compound & system & theory & result \\
\hline
WO$_2$(C$_4$H$_3$O$_5$)(OH)²⁻ ion in water solution & octahedral, singlet, ligand bound by 1 alcohol O and 2 carboxyl O; ligand, in any protonation state: L-malate & B3LYP-D4/C-PCM with 12 explicit outer waters & mean bond length from W to the ligand's alcohol O 1.975 Å; mean length of the W–O bonds to the ligand's carboxyl donors 2.249 Å; average W=O bond length 1.751 Å; average W–O(hydroxide) bond length 1.923 Å; number of solute–H···OH₂ hydrogen bonds to the outer waters 1; number of hydrogen bonds donated to the solute by outer-shell water molecules 10 \\
aqueous [WO3(C3H4O3)]²⁻ & trigonal bipyramidal, singlet, ligand bound by 1 alcohol O and 1 carboxyl O; ligand, in any protonation state: L-lactate & B3LYP-D4/C-PCM with 12 explicit outer waters & mean bond length from W to the ligand's alcohol O 1.980 Å; mean length of the W–O bonds to the ligand's carboxyl donors 2.250 Å; average W=O bond length 1.774 Å; number of solute–H···OH₂ hydrogen bonds to the outer waters 0.00; number of hydrogen bonds donated to the solute by outer-shell water molecules 9 \\